Relaxed structures from a DFT study of Al on Si's site next to P on Si's site in Si2N2O (Cmc21)

They can include metastable forms and reference structures, such as a clean host or a free molecule. Learned potentials proposed many of the starting structures, and made any amorphous part.

A periodic cell (AlN64O32PSi62, charge -2), relaxed in DD-r2SCAN (31.1% exact exchange):
160
Lattice="-4.4162 -8.2106 -9.6588 4.4162 8.2106 -9.6588 13.2486 2.7369 0" pbc="T T T"
N 1.935 -0.68 -17.661
N 11.318 2.055 -17.664
N 6.357 2.076 -17.64
O 13.254 3.87 -17.161
O 8.842 1.146 -17.143
Si 1.566 0.824 -16.898
Si 7.283 0.843 -16.885
Si 10.412 0.812 -16.901
Si 11.695 3.542 -16.879
N 2.479 -2.087 -15.265
N 10.804 0.642 -15.276
N 1.959 0.676 -15.251
N 2.464 3.438 -15.277
N 6.905 0.694 -15.223
N 6.394 3.425 -15.228
N 11.337 3.402 -15.233
O 0.011 -1.143 -14.793
O 8.815 -1.139 -14.759
O 4.428 1.646 -14.815
O 8.889 4.341 -14.617
Si 1.561 -0.842 -14.494
Si 7.265 -0.814 -14.481
Si 10.384 -0.817 -14.49
Si 2.861 1.94 -14.509
Si 5.976 1.929 -14.488
Si 7.321 4.645 -14.457
Si 11.692 1.897 -14.415
Si 10.48 4.602 -14.388
N 2.004 -0.765 -12.887
N 11.22 1.968 -12.882
N 2.55 2.13 -12.877
N 2.505 -3.458 -12.821
N 6.372 -3.42 -12.838
N 10.67 -0.75 -12.812
N 6.867 -0.684 -12.825
N 6.293 2.054 -12.811
N 6.905 4.784 -12.805
N 15.195 7.568 -12.848
N 10.86 4.887 -12.742
O 13.152 3.62 -12.55
O -0.023 -4.329 -12.317
O 4.432 -1.66 -12.275
O 8.765 1.097 -12.274
O 4.422 3.97 -12.255
O 8.797 6.646 -12.348
Si -1.594 -4.651 -12.086
Si 1.54 -4.641 -12.071
Si 2.853 -1.938 -12.084
Si 5.989 -1.934 -12.065
Al 1.579 0.804 -12.111
Si 7.222 0.812 -12.058
Si 10.369 0.844 -12.127
Si 2.857 3.578 -12.09
Si 5.963 3.564 -12.058
Si 7.25 6.29 -12.071
Si 10.355 6.373 -12.053
P 12.228 4.519 -11.711
N -1.947 -4.787 -10.416
N 1.917 -4.777 -10.402
N 6.896 -4.803 -10.417
N 2.483 -2.06 -10.406
N 6.372 -2.081 -10.403
N 6.84 0.654 -10.395
N 10.738 0.718 -10.435
N 2.45 3.421 -10.425
N 6.358 3.4 -10.402
N 11.43 3.574 -10.418
N 6.902 6.142 -10.404
N 10.63 6.252 -10.354
N 11.313 8.932 -10.397
N 15.182 8.892 -10.422
N 1.902 0.682 -10.329
O -0.006 -6.597 -9.885
O 4.418 -3.884 -9.883
O -0.004 -1.158 -9.896
O 8.83 -1.119 -9.884
O 4.391 1.639 -9.891
O 8.837 4.3 -9.885
O 4.42 7.073 -9.912
O 13.214 7.126 -9.866
Si 11.688 1.992 -9.78
Si -1.575 -6.282 -9.663
Si 2.852 -3.547 -9.655
Si 1.554 -0.815 -9.653
Si 10.399 -0.776 -9.689
Si 2.812 1.914 -9.659
Si 7.277 4.633 -9.659
Si 5.982 7.385 -9.658
Si 14.792 7.388 -9.671
Si 16.102 10.12 -9.661
Si 1.554 -6.27 -9.643
Si 5.984 -3.572 -9.644
Si 7.265 -0.832 -9.643
Si 5.953 1.908 -9.648
Si 10.385 4.689 -9.648
Si 11.652 7.428 -9.639
N 11.283 2.108 -8.074
N -1.943 -6.141 -8.004
N 2.495 -3.413 -7.984
N 6.359 -3.429 -7.983
N 1.924 -0.701 -7.967
N 6.897 -0.695 -7.975
N 10.786 -0.651 -8.025
N 6.337 2.048 -7.986
N 2.488 2.062 -7.978
N 6.898 4.784 -8.002
N 10.756 4.833 -7.981
N 15.182 7.526 -8.015
N 11.298 7.565 -7.973
O 0.01 -4.329 -7.473
O 8.825 1.136 -7.491
O 4.414 3.883 -7.467
O 13.252 3.882 -7.481
O 8.82 6.626 -7.492
O 4.431 -1.61 -7.449
Si -1.566 -4.631 -7.268
Si 10.407 0.858 -7.295
Si 11.682 3.575 -7.281
Si 7.261 6.288 -7.251
Si 1.574 -4.637 -7.227
Si 2.862 -1.916 -7.227
Si 5.994 -1.941 -7.204
Si 1.566 0.818 -7.248
Si 7.265 0.813 -7.238
Si 2.846 3.563 -7.238
Si 5.975 3.556 -7.24
Si 10.381 6.323 -7.234
N 2.506 -2.07 -5.557
N 1.934 0.665 -5.577
N 6.891 0.674 -5.575
N 10.769 0.701 -5.619
N 2.466 3.402 -5.577
N 6.358 3.403 -5.581
N 11.322 3.425 -5.605
N 10.746 6.169 -5.572
N 6.375 -2.085 -5.543
O 0.001 -1.146 -5.086
O 4.413 1.596 -5.079
O 8.84 4.322 -5.071
O 8.83 -1.108 -5.042
Si 11.687 1.924 -4.854
Si 1.564 -0.836 -4.831
Si 7.262 -0.822 -4.806
Si 10.401 -0.801 -4.85
Si 2.848 1.908 -4.832
Si 5.973 1.911 -4.826
Si 7.273 4.644 -4.831
Si 10.4 4.654 -4.841
N 1.902 -0.696 -3.159
N 2.504 2.029 -3.162
N 6.327 2.068 -3.159
N 11.319 2.07 -3.186
N 6.875 -0.62 -3.149
O 8.832 1.175 -2.648
O 13.255 3.882 -2.646
Si 1.567 0.815 -2.416
Si 10.398 0.838 -2.426
Si 7.268 0.863 -2.401
Si 11.692 3.56 -2.42
N 1.943 0.673 -0.754

A periodic cell (AlN64O32PSi62), relaxed in r2SCAN:
160
Lattice="-4.4423 -8.2515 -9.7119 4.4423 8.2515 -9.7119 13.327 2.7505 0" pbc="T T T"
N 1.925 -0.681 -17.742
N 6.388 2.074 -17.748
N 11.387 2.066 -17.748
O 8.89 1.158 -17.256
O 13.319 3.918 -17.234
Si 1.56 0.833 -16.997
Si 7.321 0.829 -17
Si 10.458 0.823 -16.996
Si 11.745 3.579 -16.985
N 2.508 -2.049 -15.306
N 1.943 0.69 -15.316
N 6.961 0.686 -15.322
N 10.835 0.662 -15.333
N 2.511 3.421 -15.296
N 6.381 3.439 -15.318
N 11.377 3.431 -15.316
O 8.88 4.356 -14.862
O 8.885 -1.173 -14.836
O 0.004 -1.148 -14.823
O 4.463 1.577 -14.809
Si 1.558 -0.815 -14.58
Si 7.322 -0.829 -14.569
Si 10.454 -0.84 -14.567
Si 2.899 1.906 -14.579
Si 6.038 1.924 -14.566
Si 11.741 1.912 -14.554
Si 7.322 4.683 -14.577
Si 10.451 4.692 -14.565
N 2.477 -3.4 -12.894
N 6.378 -3.437 -12.889
N 6.96 -0.682 -12.893
N 10.795 -0.722 -12.887
N 1.974 -0.625 -12.875
N 2.57 2.006 -12.854
N 11.426 1.993 -12.906
N 6.402 2.068 -12.893
N 6.957 4.826 -12.898
N 10.799 4.886 -12.929
N 15.264 7.542 -12.881
O -0.011 -4.34 -12.389
O 4.456 -1.576 -12.396
O 8.904 1.153 -12.38
O 4.455 3.892 -12.401
O 13.526 3.941 -12.4
O 8.865 6.725 -12.362
P 1.649 0.827 -12.151
Si -1.581 -4.685 -12.137
Si 1.558 -4.66 -12.137
Si 2.901 -1.922 -12.127
Si 6.032 -1.92 -12.141
Si 7.34 0.829 -12.138
Si 10.484 0.819 -12.143
Si 2.893 3.585 -12.124
Si 6.038 3.581 -12.143
Al 11.802 3.601 -12.125
Si 7.31 6.342 -12.135
Si 10.437 6.342 -12.147
N -1.937 -4.826 -10.458
N 1.932 -4.81 -10.465
N 6.939 -4.823 -10.466
N 2.514 -2.064 -10.468
N 6.385 -2.066 -10.466
N 1.995 0.67 -10.548
N 6.957 0.684 -10.467
N 10.836 0.675 -10.453
N 2.506 3.429 -10.465
N 6.386 3.438 -10.465
N 6.931 6.183 -10.462
N 10.81 6.192 -10.462
N 11.397 8.945 -10.463
N 15.267 8.927 -10.464
N 11.42 3.449 -10.357
O 0.002 -6.665 -9.953
O 4.441 -3.906 -9.969
O 0.003 -1.154 -9.972
O 8.89 -1.17 -9.955
O 4.458 1.586 -9.964
O 4.436 7.091 -9.962
O 13.322 7.085 -9.965
O 8.882 4.353 -9.949
Si -1.569 -6.335 -9.707
Si 1.572 -6.328 -9.71
Si 2.873 -3.584 -9.709
Si 6.015 -3.579 -9.713
Si 1.562 -0.845 -9.726
Si 7.323 -0.828 -9.712
Si 10.461 -0.83 -9.705
Si 2.9 1.934 -9.713
Si 6.034 1.924 -9.713
Si 11.748 1.935 -9.691
Si 7.319 4.68 -9.706
Si 10.464 4.669 -9.696
Si 6.005 7.421 -9.708
Si 11.746 7.42 -9.715
Si 14.886 7.421 -9.71
Si 16.194 10.172 -9.708
N 1.947 -0.663 -8.066
N 2.49 2.062 -8.057
N -1.935 -6.19 -8.028
N 2.494 -3.424 -8.041
N 6.379 -3.432 -8.042
N 6.944 -0.675 -8.044
N 10.817 -0.699 -8.021
N 11.414 2.04 -7.999
N 6.393 2.074 -8.038
N 6.94 4.829 -8.029
N 10.798 4.823 -8.006
N 11.385 7.57 -8.036
N 15.265 7.562 -8.042
O 4.439 -1.583 -7.557
O -0.002 -4.343 -7.52
O 8.892 1.158 -7.531
O 4.438 3.893 -7.546
O 13.317 3.919 -7.525
O 8.877 6.687 -7.52
Si -1.571 -4.678 -7.273
Si 1.571 -4.669 -7.28
Si 2.873 -1.911 -7.293
Si 6.012 -1.915 -7.295
Si 1.557 0.832 -7.285
Si 7.322 0.831 -7.283
Si 10.459 0.817 -7.269
Si 2.866 3.575 -7.287
Si 6.012 3.583 -7.285
Si 11.743 3.577 -7.28
Si 7.312 6.341 -7.279
Si 10.447 6.337 -7.274
N 2.494 -2.06 -5.622
N 6.379 -2.053 -5.632
N 1.941 0.678 -5.616
N 6.956 0.693 -5.609
N 10.816 0.67 -5.591
N 2.502 3.419 -5.615
N 6.371 3.446 -5.607
N 11.378 3.432 -5.6
N 10.812 6.193 -5.596
O -0.008 -1.16 -5.119
O 8.879 -1.174 -5.091
O 4.449 1.585 -5.104
O 8.875 4.345 -5.089
Si 1.561 -0.829 -4.858
Si 7.303 -0.828 -4.852
Si 2.877 1.912 -4.855
Si 6.018 1.927 -4.855
Si 11.751 1.919 -4.855
Si 7.306 4.681 -4.855
Si 10.451 4.675 -4.852
Si 10.445 -0.839 -4.845
N 1.914 -0.689 -3.182
N 6.929 -0.656 -3.183
N 2.511 2.049 -3.179
N 6.395 2.092 -3.183
N 11.395 2.056 -3.176
O 8.891 1.157 -2.682
O 13.323 3.918 -2.673
Si 1.565 0.824 -2.425
Si 7.315 0.839 -2.428
Si 10.456 0.821 -2.425
Si 11.755 3.574 -2.427
N 1.936 0.68 -0.749

A periodic cell (AlN64O32PSi62, charge -2), relaxed in r2SCAN:
160
Lattice="-4.4423 -8.2515 -9.7119 4.4423 8.2515 -9.7119 13.327 2.7505 0" pbc="T T T"
N 1.938 -0.685 -17.753
N 11.391 2.063 -17.757
N 6.387 2.084 -17.734
O 13.331 3.906 -17.262
O 8.895 1.168 -17.247
Si 1.573 0.829 -16.989
Si 7.328 0.849 -16.977
Si 10.472 0.817 -16.992
Si 11.764 3.562 -16.969
N 10.859 0.647 -15.355
N 2.488 3.456 -15.357
N 2.502 -2.096 -15.345
N 1.964 0.681 -15.33
N 6.955 0.7 -15.304
N 6.423 3.445 -15.309
N 11.411 3.42 -15.311
O 0.011 -1.164 -14.886
O 4.455 1.635 -14.905
O 8.867 -1.164 -14.85
O 8.94 4.345 -14.711
Si 1.568 -0.849 -14.572
Si 7.31 -0.82 -14.56
Si 10.443 -0.824 -14.568
Si 2.882 1.947 -14.587
Si 6.01 1.936 -14.566
Si 11.764 1.903 -14.491
Si 10.538 4.626 -14.47
Si 7.365 4.667 -14.537
N 2.005 -0.771 -12.953
N 2.529 -3.478 -12.888
N 6.4 -3.439 -12.904
N 10.723 -0.758 -12.879
N 6.918 -0.689 -12.892
N 11.309 1.974 -12.942
N 2.578 2.137 -12.943
N 6.325 2.063 -12.879
N 6.955 4.807 -12.872
N 15.277 7.603 -12.914
N 10.91 4.91 -12.813
O 13.233 3.654 -12.641
O -0.023 -4.333 -12.394
O 4.457 -1.647 -12.354
O 8.821 1.125 -12.354
O 8.847 6.701 -12.42
O 4.45 4.01 -12.33
Si -1.602 -4.673 -12.152
Al 1.589 0.81 -12.177
Si 10.433 0.85 -12.193
Si 2.878 3.597 -12.155
Si 1.547 -4.662 -12.137
Si 2.872 -1.946 -12.149
Si 6.023 -1.941 -12.131
Si 7.272 0.82 -12.124
Si 5.998 3.584 -12.123
Si 7.294 6.324 -12.135
Si 10.412 6.406 -12.119
P 12.308 4.555 -11.779
N -1.951 -4.81 -10.47
N 1.92 -4.798 -10.457
N 6.944 -4.824 -10.471
N 2.506 -2.067 -10.46
N 6.401 -2.089 -10.457
N 10.793 0.723 -10.489
N 2.472 3.438 -10.479
N 6.389 3.419 -10.456
N 11.502 3.59 -10.467
N 6.949 6.174 -10.458
N 15.265 8.938 -10.476
N 11.388 8.978 -10.451
N 1.903 0.689 -10.383
N 6.892 0.66 -10.45
N 10.69 6.284 -10.409
O -0.004 -1.182 -9.96
O 4.418 1.627 -9.955
O 4.445 7.091 -9.974
O -0.006 -6.648 -9.947
O 4.443 -3.921 -9.946
O 8.882 -1.144 -9.947
O 8.89 4.307 -9.949
O 13.293 7.145 -9.929
Si 11.759 1.998 -9.831
Si -1.583 -6.315 -9.714
Si 1.561 -6.303 -9.695
Si 2.871 -3.566 -9.707
Si 6.017 -3.591 -9.696
Si 1.561 -0.821 -9.705
Si 7.31 -0.837 -9.696
Si 10.459 -0.782 -9.74
Si 2.831 1.92 -9.71
Si 5.987 1.915 -9.7
Si 7.322 4.654 -9.711
Si 10.446 4.709 -9.7
Si 6.015 7.42 -9.709
Si 14.88 7.423 -9.722
Si 11.723 7.463 -9.691
Si 16.198 10.169 -9.712
N 10.84 -0.657 -8.065
N 11.361 2.114 -8.111
N 15.265 7.561 -8.055
N -1.948 -6.174 -8.045
N 2.517 -3.432 -8.026
N 6.388 -3.447 -8.024
N 1.927 -0.706 -8.008
N 6.945 -0.699 -8.017
N 2.511 2.07 -8.018
N 6.367 2.057 -8.027
N 6.947 4.805 -8.042
N 10.81 4.854 -8.02
N 11.372 7.6 -8.014
O 0.009 -4.334 -7.523
O 4.456 -1.6 -7.5
O 8.877 1.16 -7.54
O 4.441 3.92 -7.518
O 13.33 3.922 -7.529
O 8.872 6.678 -7.542
Si -1.574 -4.653 -7.306
Si 1.581 -4.659 -7.266
Si 2.88 -1.923 -7.266
Si 1.573 0.824 -7.286
Si 7.31 0.82 -7.277
Si 10.467 0.862 -7.332
Si 2.865 3.582 -7.276
Si 6.008 3.575 -7.279
Si 11.752 3.594 -7.319
Si 7.306 6.321 -7.289
Si 10.44 6.356 -7.272
Si 6.027 -1.948 -7.245
N 2.527 -2.077 -5.585
N 6.405 -2.092 -5.573
N 1.938 0.671 -5.604
N 6.94 0.68 -5.602
N 10.824 0.706 -5.645
N 2.489 3.42 -5.605
N 6.387 3.422 -5.609
N 11.396 3.444 -5.632
N 10.801 6.202 -5.599
O 0 -1.17 -5.123
O 8.882 -1.133 -5.077
O 4.439 1.586 -5.116
O 8.892 4.325 -5.107
Si 1.57 -0.841 -4.857
Si 10.461 -0.808 -4.874
Si 2.867 1.915 -4.857
Si 6.007 1.919 -4.851
Si 11.757 1.932 -4.879
Si 7.318 4.664 -4.856
Si 10.46 4.675 -4.866
Si 7.306 -0.828 -4.832
N 1.903 -0.702 -3.174
N 6.922 -0.625 -3.164
N 2.527 2.036 -3.176
N 6.356 2.076 -3.174
N 11.394 2.078 -3.199
O 8.885 1.197 -2.671
O 13.333 3.92 -2.668
Si 1.574 0.821 -2.428
Si 10.458 0.844 -2.438
Si 7.313 0.869 -2.413
Si 11.763 3.579 -2.431
N 1.946 0.678 -0.755

A periodic cell (AlN64O32PSi62, charge +1, net moment 1 μB), relaxed in HSEsol:
160
Lattice="-4.4282 -8.2274 -9.672 4.4282 8.2274 -9.672 13.2845 2.7425 0" pbc="T T T"
N 1.919 -0.677 -17.669
N 6.368 2.068 -17.677
N 11.343 2.062 -17.679
O 8.852 1.141 -17.185
O 13.273 3.892 -17.153
Si 10.412 0.818 -16.951
Si 1.554 0.828 -16.927
Si 7.285 0.823 -16.933
Si 11.702 3.575 -16.94
N 6.931 0.682 -15.261
N 10.799 0.664 -15.284
N 6.363 3.426 -15.259
N 11.328 3.422 -15.267
N 2.468 -2.053 -15.247
N 1.924 0.68 -15.248
N 2.492 3.404 -15.232
O 8.848 4.348 -14.787
O 8.866 -1.146 -14.743
O 4.44 1.575 -14.749
O -0.01 -1.148 -14.609
Si 11.696 1.914 -14.568
Si 1.57 -0.816 -14.498
Si 7.298 -0.823 -14.509
Si 10.431 -0.839 -14.517
Si 2.883 1.898 -14.519
Si 6.01 1.919 -14.513
Si 7.288 4.671 -14.519
Si 10.408 4.69 -14.524
N 11.301 2.035 -12.864
N 10.778 4.86 -12.887
N 2.475 -3.394 -12.841
N 6.369 -3.428 -12.837
N 6.939 -0.675 -12.839
N 10.816 -0.682 -12.841
N 2.013 -0.625 -12.816
N 2.554 2 -12.801
N 6.377 2.069 -12.846
N 6.92 4.815 -12.848
N 15.215 7.517 -12.827
O 13.503 3.857 -12.36
O 0.004 -4.336 -12.334
O 4.458 -1.587 -12.334
O 8.865 1.163 -12.342
O 4.434 3.871 -12.347
O 8.832 6.674 -12.315
Si -1.552 -4.678 -12.079
Si 1.57 -4.654 -12.087
Si 2.913 -1.931 -12.07
Si 6.026 -1.92 -12.091
P 1.679 0.809 -12.097
Si 7.287 0.832 -12.093
Si 2.88 3.574 -12.073
Si 6.009 3.574 -12.094
Si 7.277 6.321 -12.086
Si 10.393 6.324 -12.094
Si 10.389 0.77 -12.048
Al 11.811 3.669 -12.026
N 2.002 0.663 -10.503
N -1.933 -4.812 -10.415
N 1.94 -4.804 -10.422
N 6.911 -4.813 -10.424
N 2.502 -2.065 -10.424
N 6.386 -2.063 -10.426
N 6.931 0.685 -10.428
N 10.818 0.672 -10.407
N 2.49 3.412 -10.422
N 6.368 3.427 -10.425
N 6.902 6.165 -10.421
N 10.785 6.159 -10.424
N 11.349 8.907 -10.422
N 15.22 8.894 -10.422
N 11.374 3.436 -10.305
O 0.001 -6.633 -9.912
O 4.43 -3.879 -9.93
O 0.005 -1.132 -9.949
O 8.871 -1.132 -9.925
O 4.445 1.589 -9.919
O 8.849 4.347 -9.907
O 4.421 7.079 -9.917
O 13.276 7.066 -9.92
Si -1.563 -6.321 -9.663
Si 1.568 -6.313 -9.672
Si 2.866 -3.577 -9.666
Si 5.997 -3.567 -9.681
Si 1.564 -0.845 -9.686
Si 7.303 -0.821 -9.675
Si 2.895 1.928 -9.67
Si 6.015 1.923 -9.672
Si 7.288 4.668 -9.667
Si 5.984 7.401 -9.67
Si 11.707 7.394 -9.675
Si 14.836 7.394 -9.674
Si 16.141 10.139 -9.677
Si 10.435 -0.837 -9.65
Si 11.721 1.935 -9.633
Si 10.417 4.657 -9.643
N -1.938 -6.17 -7.993
N 2.482 -3.414 -8.008
N 6.359 -3.415 -8.015
N 1.94 -0.661 -8.033
N 6.921 -0.669 -8.016
N 10.791 -0.695 -7.983
N 11.374 2.034 -7.961
N 2.475 2.056 -8.023
N 6.381 2.071 -8.007
N 6.91 4.817 -7.998
N 10.763 4.809 -7.968
N 11.336 7.547 -8.005
N 15.22 7.538 -8.012
O -0.004 -4.342 -7.485
O 4.422 -1.584 -7.525
O 8.866 1.143 -7.497
O 4.425 3.871 -7.512
O 13.272 3.898 -7.493
O 8.843 6.657 -7.468
Si 1.565 -4.657 -7.254
Si 2.861 -1.906 -7.265
Si 5.989 -1.902 -7.274
Si 1.549 0.828 -7.255
Si 7.3 0.83 -7.254
Si 2.861 3.561 -7.263
Si 5.995 3.57 -7.255
Si -1.564 -4.668 -7.236
Si 10.425 0.813 -7.231
Si 11.704 3.568 -7.243
Si 7.281 6.32 -7.249
Si 10.41 6.318 -7.237
N 2.481 -2.054 -5.6
N 6.363 -2.048 -5.617
N 1.938 0.679 -5.594
N 6.926 0.686 -5.589
N 10.788 0.662 -5.564
N 2.497 3.413 -5.593
N 6.358 3.429 -5.585
N 11.334 3.416 -5.575
N 10.795 6.171 -5.572
O 8.848 -1.164 -5.067
O -0.007 -1.144 -5.092
O 4.434 1.592 -5.073
O 8.848 4.36 -5.072
Si 1.556 -0.823 -4.839
Si 7.28 -0.824 -4.837
Si 10.41 -0.838 -4.823
Si 2.868 1.907 -4.836
Si 6 1.919 -4.835
Si 11.714 1.911 -4.831
Si 7.283 4.663 -4.836
Si 10.42 4.661 -4.831
N 1.919 -0.677 -3.171
N 6.897 -0.666 -3.174
N 11.352 2.047 -3.161
N 2.488 2.06 -3.169
N 6.382 2.079 -3.171
O 8.859 1.131 -2.669
O 13.28 3.895 -2.658
Si 1.558 0.824 -2.414
Si 7.29 0.827 -2.419
Si 10.42 0.813 -2.416
Si 11.718 3.558 -2.418
N 1.934 0.678 -0.746

A periodic cell (AlN64O32PSi62), relaxed in HSEsol:
160
Lattice="-4.4282 -8.2274 -9.672 4.4282 8.2274 -9.672 13.2845 2.7425 0" pbc="T T T"
N 1.926 -0.677 -17.67
N 6.376 2.072 -17.677
N 11.343 2.063 -17.678
O 8.862 1.14 -17.18
O 13.277 3.892 -17.157
Si 1.556 0.829 -16.927
Si 7.297 0.826 -16.931
Si 10.427 0.819 -16.927
Si 11.707 3.567 -16.916
N 1.945 0.685 -15.255
N 6.931 0.682 -15.261
N 10.81 0.657 -15.273
N 6.369 3.427 -15.257
N 11.332 3.417 -15.256
N 2.492 -2.046 -15.244
N 2.494 3.409 -15.234
O 8.857 -1.154 -14.77
O 0.004 -1.13 -14.755
O 8.852 4.358 -14.796
O 4.449 1.587 -14.74
Si 1.555 -0.812 -14.519
Si 7.298 -0.825 -14.51
Si 10.423 -0.836 -14.508
Si 2.889 1.902 -14.518
Si 6.02 1.92 -14.507
Si 11.703 1.908 -14.495
Si 7.297 4.671 -14.517
Si 10.419 4.679 -14.507
N 11.381 1.99 -12.854
N 10.774 4.875 -12.879
N 2.461 -3.387 -12.844
N 6.365 -3.425 -12.839
N 6.93 -0.677 -12.842
N 10.769 -0.717 -12.836
N 1.977 -0.619 -12.824
N 2.553 2.001 -12.802
N 6.391 2.065 -12.842
N 6.927 4.815 -12.847
N 15.223 7.522 -12.831
O -0.01 -4.342 -12.333
O 4.442 -1.586 -12.341
O 8.876 1.135 -12.322
O 4.441 3.865 -12.345
O 13.484 3.913 -12.342
O 8.836 6.69 -12.305
Si -1.577 -4.673 -12.087
Si 1.555 -4.647 -12.088
Si 2.891 -1.917 -12.079
Si 6.014 -1.916 -12.093
P 1.646 0.822 -12.102
Si 7.316 0.825 -12.089
Si 10.452 0.815 -12.092
Si 2.882 3.572 -12.075
Si 6.019 3.569 -12.094
Al 11.764 3.59 -12.075
Si 7.286 6.322 -12.085
Si 10.404 6.323 -12.097
N 1.997 0.665 -10.509
N -1.939 -4.815 -10.416
N 1.934 -4.798 -10.424
N 6.907 -4.812 -10.426
N 2.498 -2.06 -10.427
N 6.373 -2.063 -10.426
N 6.926 0.679 -10.426
N 10.81 0.67 -10.411
N 2.489 3.415 -10.424
N 6.373 3.426 -10.423
N 6.9 6.162 -10.421
N 10.783 6.172 -10.42
N 11.354 8.917 -10.422
N 15.227 8.897 -10.424
N 11.376 3.436 -10.316
O 0.003 -6.632 -9.905
O 4.427 -3.88 -9.923
O 8.862 -1.152 -9.909
O 0.004 -1.135 -9.926
O 4.443 1.594 -9.918
O 8.854 4.356 -9.902
O 4.421 7.085 -9.916
O 13.279 7.078 -9.919
Si -1.565 -6.315 -9.667
Si 1.569 -6.308 -9.671
Si 2.863 -3.571 -9.67
Si 5.996 -3.567 -9.675
Si 1.559 -0.84 -9.687
Si 7.299 -0.825 -9.673
Si 10.428 -0.827 -9.666
Si 2.889 1.928 -9.675
Si 6.016 1.919 -9.674
Si 11.71 1.929 -9.652
Si 7.293 4.667 -9.666
Si 10.43 4.658 -9.657
Si 5.986 7.401 -9.668
Si 11.707 7.4 -9.676
Si 14.84 7.4 -9.671
Si 16.141 10.144 -9.67
N -1.937 -6.169 -7.996
N 2.477 -3.41 -8.011
N 6.366 -3.42 -8.011
N 1.949 -0.658 -8.035
N 6.914 -0.67 -8.013
N 10.789 -0.695 -7.989
N 11.37 2.035 -7.968
N 2.473 2.058 -8.026
N 6.38 2.07 -8.007
N 6.909 4.817 -7.997
N 10.771 4.812 -7.976
N 15.225 7.542 -8.012
N 11.341 7.552 -8.005
O -0.002 -4.345 -7.482
O 4.425 -1.592 -7.521
O 8.864 1.14 -7.495
O 4.424 3.866 -7.51
O 13.275 3.893 -7.489
O 8.848 6.654 -7.483
Si 1.567 -4.656 -7.251
Si 2.862 -1.906 -7.264
Si 5.993 -1.911 -7.266
Si 1.552 0.828 -7.255
Si 7.297 0.827 -7.254
Si 2.856 3.562 -7.258
Si 5.994 3.57 -7.255
Si 11.704 3.566 -7.252
Si -1.567 -4.666 -7.242
Si 10.427 0.813 -7.24
Si 7.287 6.321 -7.249
Si 10.414 6.318 -7.244
N 2.478 -2.056 -5.601
N 6.366 -2.05 -5.612
N 1.943 0.674 -5.595
N 6.926 0.688 -5.588
N 10.789 0.665 -5.57
N 2.486 3.406 -5.594
N 6.359 3.433 -5.586
N 11.334 3.419 -5.58
N 10.785 6.173 -5.575
O 8.85 -1.157 -5.064
O -0.008 -1.142 -5.093
O 4.435 1.595 -5.076
O 8.847 4.347 -5.063
Si 1.557 -0.825 -4.839
Si 7.279 -0.825 -4.833
Si 10.412 -0.835 -4.826
Si 2.867 1.908 -4.835
Si 6 1.922 -4.835
Si 11.712 1.915 -4.837
Si 7.282 4.668 -4.835
Si 10.418 4.662 -4.834
N 1.915 -0.684 -3.17
N 6.898 -0.651 -3.172
N 2.495 2.046 -3.168
N 6.384 2.089 -3.172
N 11.351 2.052 -3.166
O 8.863 1.138 -2.666
O 13.28 3.892 -2.655
Si 1.561 0.821 -2.415
Si 7.291 0.836 -2.419
Si 10.424 0.816 -2.416
Si 11.716 3.562 -2.418
N 1.938 0.675 -0.747
